[harmonic transition-state theory on rev-vdW-DF2] the reaction CH3OH* → CH2OH* + H* on Rh(111) precovered with 2.5 Me-amd per nm², 1.57 nm² cell, Me-amd: N,N'-dimethylacetamidinate (remark: this method missed its lab check on clean surfaces' barriers): log10(kf/s⁻¹) at 200 °C = 4.6, log10(kf/s⁻¹) at 300 °C = 5.8, log10(kf/s⁻¹) at 400 °C = 6.7, log10 of the reverse rate constant in s⁻¹ at 300 °C, per site at unit coverages = 6.5
[harmonic transition-state theory on RPBE//rev-vdW-DF2] N₂H₄* → 2 NH₂* on PF₃-precovered Ru(0001) (2.9 PF₃/nm²), 1.02 nm² cell: log10(kf/s⁻¹) at 200 °C = 9.2, log10(kf/s⁻¹) at 300 °C = 9.9, log10(kf/s⁻¹) at 400 °C = 10.4, log10 of the reverse rate constant in s⁻¹ at 300 °C, per site at unit coverages = -3.8
[harmonic transition-state theory on optB88-vdW//rev-vdW-DF2] reaction Mo(C₆H₆)₂* → Mo(cyclo[CCHCHCHCHCH])(C₆H₆)* + H* on Mo(321) precovered with 1.2 C₆H₆ per nm², 1.67 nm² cell (remark: the same calculation in rev-vdW-DF2 missed its lab check on clean surfaces' barriers; an adsorbate's ring lies on the surface, and has nearly left its metal; DFT didn't follow the whole path; may be too fast, as any rise to the separated fragments isn't counted): log10(kf/s⁻¹) at 200 °C = 8.4, log10(kf/s⁻¹) at 300 °C = 9.2, log10(kf/s⁻¹) at 400 °C = 9.7
[harmonic transition-state theory on RPBE//rev-vdW-DF2] reaction Si₃H₈* → SiH₃SiH₂SiH₂* + H* on Si-terminated IrSi(011) (axes b < a < c) precovered with 5.1 F per nm², 1.57 nm² cell (remark: an adsorbed state may be short-lived; it may split as it lands; the reactant is unbound in this method, so this means little): log10(kf/s⁻¹) at 200 °C = 10.7, log10(kf/s⁻¹) at 300 °C = 11.1, log10(kf/s⁻¹) at 400 °C = 11.3
[harmonic transition-state theory on optB88-vdW//rev-vdW-DF2] reaction AlH2(Me-amd)* → AlH(Me-amd)* + H* on Al/Cu-terminated η2-CuAl(001) (axes b < c < a), Me-amd: N,N'-dimethylacetamidinate (remark: the same calculation in rev-vdW-DF2 missed its lab check on barriers; the barrier may be too low, as DFT didn't follow the whole path): log10(kf/s⁻¹) at 200 °C = 6.8, log10(kf/s⁻¹) at 300 °C = 7.9, log10(kf/s⁻¹) at 400 °C = 8.7, log10 of the reverse rate constant in s⁻¹ at 300 °C, per site at unit coverages = 5.3, log10 of the reactive sticking coefficient at 300 °C = 0.0
[harmonic transition-state theory on optB88-vdW//rev-vdW-DF2] the reaction Ti(N(CH3)2)4* → Ti(N(CH3)2)3* + N(CH3)2* on Si-terminated C54-TiSi2(111) precovered with 5.5 I per nm², 1.82 nm² cell (remark: the same calculation in rev-vdW-DF2 missed its lab check on clean surfaces' barriers; the barrier may be too high, as the path starts above the reactants' lowest state; the layer rearranges into a higher form than its reference, and a lower one may exist; may be too fast, as any rise to the separated fragments isn't counted): log10(kf/s⁻¹) at 200 °C = 5.6, log10(kf/s⁻¹) at 300 °C = 6.4, log10(kf/s⁻¹) at 400 °C = 6.9
[harmonic transition-state theory on optB88-vdW//rev-vdW-DF2] loss of one H atom from adsorbed CHOH to the surface, forming HCO* and H*, on Si-terminated Mo₅Si₃(110) (remark: the same calculation in rev-vdW-DF2 missed its lab check on barriers): log10(kf/s⁻¹) at 200 °C = 6.1, log10(kf/s⁻¹) at 300 °C = 7.3, log10(kf/s⁻¹) at 400 °C = 8.2, log10 of the reverse rate constant in s⁻¹ at 300 °C, per site at unit coverages = -0.3
[harmonic transition-state theory on rev-vdW-DF2] loss of one H atom from adsorbed AlH₂(CH₂CHCH₂) to the surface, forming AlH(CH₂CHCH₂)* and H*, on Al-terminated Ni₂Al₃(101̄1) (remark: this method missed its lab check on barriers; the barrier may be too low, as DFT didn't follow the whole path): log10(kf/s⁻¹) at 200 °C = 8.2, log10(kf/s⁻¹) at 300 °C = 9.2, log10(kf/s⁻¹) at 400 °C = 9.9, log10 of the reverse rate constant in s⁻¹ at 300 °C, per site at unit coverages = 6.3, log10 of the reactive sticking coefficient at 300 °C = 0.0